Simulation summary

AM05 run on hexagonal Ag3Sb [P-6m2], biaxially strained by -1% in the (0001) plane finished: energy relative to the unstrained cell = 1.689 meV/atom, mean in-plane stress, positive in tension = -1.554 GPa
SevenNet-l3i5 (machine-learned potential) run on trigonal Ti3V3C4Si2 [P3m1] finished: elastic constant C44 = 99.57 GPa, Poisson's ratio (Hill average) = 0.301, longitudinal speed of sound in a polycrystal = 8.097 km/s, transverse speed of sound in a polycrystal = 4.319 km/s, elastic Debye temperature = 640.7 K
r2SCAN run on Zn3InScO6 [R3m] finished: hole mass (harmonic mean over directions) = 1.281 m_e
PBE run on BiSbS3, sheet (remark: doubtful) finished: ionization energy = 6.1 eV